Crystal & Space group & Theory & Band gap with spin-orbit coupling in r2SCAN [eV] \\
\hline
orthorhombic Be9 Br2 Se2 Te6 & #25 & r2SCAN with spin-orbit coupling & 1.93 \\